| crystal | symmetry | case | functional | remark | result |
|---|---|---|---|---|---|
| Cd2AsBr | - | nanosheet, uniaxial ΔL/L_0 = +2.4% along the in-plane direction orthogonal to a shortest lattice vector | DFT (PBE) | doubtful: the k-mesh, or the interpolation on it, may be too coarse | minimum first-shell distance around Br 2.874 angstrom; transverse in-plane strain ε_trans -1.528 % |
| CrBr2 | C2/m, no. 12 | - | rVV10 | not the ground state | minimum first-shell distance around Br 2.556 angstrom; largest Br–ligand distance in the first coordination shell 2.556 angstrom |
| Cs2ClBr | C2/m | - | DFT (PBE) | - | minimum first-shell distance around Br 3.635 angstrom; largest Br–ligand distance in the first coordination shell 3.675 angstrom |
| In2BrI | Cm, no. 8 | - | DFT-LDA | - | minimum first-shell distance around Br 2.981 angstrom; largest Br–ligand distance in the first coordination shell 3.255 angstrom |